DFT results

Within PBEsol, SrCu2S2 (I4/mmm) is found to have a volume per atom of 17 Å3/atom. FeCoPtNi (Pmmm) (+0.8% biaxial strain in the (010) plane) was studied in PBEsol, where its average DOS within approximately ±0.2 eV of the Fermi level equals 0.733 states/eV per atom, its avg. Fermi velocity v_F equals 3.621 10⁵ m/s, its spin polarization near E_F equals -41.41 %, its largest atomic spin magnetic moment equals 2.853 Bohr magnetons, its E_strain equals 1.275 meV atom⁻¹ and its half-trace of the in-plane stress tensor (compression negative) equals 2.150 GPa. Within PBE, GaIn2PSb2 (C2/m) is found to have an E_form of 0.0 eV/atom. Al6ScC2Te2 (Pm) was studied in PBEsol, where its volume per atom equals 18 Å3/atom. Ge7C (P3m1) was studied in GFN1-xTB (tight binding), where its lowest zone-center optical phonon frequency (negative if imaginary) equals 35.81 cm^-1. Ti4WC2N3 (R3m) was studied in LDA, where its E_form equals -1.6 eV/atom. Within PBE+D3(BJ), PbZrTe4 (Cmc21) is found to have a volume per atom of 31 Å3/atom. SnSi2CGe2 (Cm) (under biaxial strain of -1.2% in the (001) plane) was studied in r2SCAN, where its volume per atom equals 19 Å3/atom.